Simulation summary

At the mBEEF level, HgSr2PAs (Cmc21) shows a formation energy from the elements of -0.99 eV per atom.
According to r2SCAN meta-GGA, GaRh8 (I4/mmm) has a formation energy from the elements of -0.10 eV per atom.
According to HSE06 hybrid DFT, Ta2Ca3O3Te4 (P63) has a formation energy from the elements of -1.81 eV per atom.
At the DFT (PBEsol) level, Al5NiPdSr (Imm2) shows a formation energy from the elements of -0.56 eV per atom.
According to PET-OMAD-S (machine-learned potential), ZrHfGe2As2 (P4mm) has a formation energy from the elements of -0.79 eV per atom.
At the SOGGA level, SnGaPt2 (Fdd2) shows a formation energy from the elements of -0.60 eV per atom.
According to rVV10, C6H4F4Br2P2 (P-1) has a formation energy from the elements of -0.45 eV per atom.
At the DFT (PBEsol) level, SrCaNI (P-6m2) shows a formation energy from the elements of -1.29 eV per atom.
At the DFT-LDA level, K2CuAuI6 (I4/mmm) (remark: doubtful: it includes the strain energy of another functional's geometry) shows a formation energy from the elements of -0.87 eV per atom.
At the r2SCAN+rVV10 level, CSe2 (P-3m1) shows a formation energy from the elements of 1.44 eV per atom.
According to rev-vdW-DF2, Sn4Sc2Y (Immm) (remark: doubtful: it includes the strain energy of another functional's geometry) has a formation energy from the elements of -0.51 eV per atom.
According to DFT-LDA, PbGa3Ba4 (Pmm2) (remark: doubtful: it includes the strain energy of another functional's geometry) has a formation energy from the elements of -0.42 eV per atom.
At the PET-OMat-S (machine-learned potential) level, Al2CuRhFe2Ti2 (P-4m2) shows a formation energy from the elements of -0.54 eV per atom.
According to r2SCAN meta-GGA, Zn4Pb3S3Te4 (R3m) has a formation energy from the elements of -0.50 eV per atom.
According to PET-MAD-S 1.6 (machine-learned potential), Sn4B2TeSe (P-6m2) has a formation energy from the elements of 0.39 eV per atom.
According to WC, NiSrP6 (C2/m) has a formation energy from the elements of -0.40 eV per atom.
At the BEEF-vdW level, NiV5Ge4 (Pm) (remark: doubtful: it includes the strain energy of another functional's geometry) shows a formation energy from the elements of -0.07 eV per atom.
According to DFT (PBEsol), AuPd2Ba4 (R-3m) has a formation energy from the elements of -0.48 eV per atom.
At the MACE-MPA-0 (machine-learned potential) level, Ir2CoTi3Si3 (P3m1) shows a formation energy from the elements of -0.43 eV per atom.
According to DFT (PBEsol), InB2Al4N7 (R3m) has a formation energy from the elements of -0.90 eV per atom.
At the HSE06 hybrid DFT level, RbNbO3 (R3m) shows a formation energy from the elements of -2.51 eV per atom.
At the DFT-LDA level, Pt4Cr (I4/m) (remark: not the ground state; doubtful: it includes the strain energy of another functional's geometry) shows a formation energy from the elements of -0.06 eV per atom.
According to AM05, Pt2Si3 (P-3m1) has a formation energy from the elements of -0.41 eV per atom.
At the PET-OMat-S (machine-learned potential) level, LaAu2 (Cmmm) shows a formation energy from the elements of -0.84 eV per atom.